monoclinic AgVF4 (space group C2/c) by PBE+U => largest on-site spin moment 1.910 μ_B
monoclinic Co2SiO4 (space group P2_1/c) by r2SCAN => largest on-site spin moment 2.710 μ_B; vs lab value: Co2SiO4 (Pnma): ordered moment = 3.35 μB (single crystal, for Co, Co2 site (4c), neutron diffraction)